ScCrP [P4/nmm] by r²SCAN -> volume 15.6 Å³/atom
LaThSi2 [Amm2] by r²SCAN -> volume 25.1 Å³/atom
YUO<sub>4</sub> [No. 70] by PBE -> volume 13.0 Å³/atom
ThPt<sub>2</sub> [No. 139] by r2SCAN+D4 -> volume 20.9 Å³/atom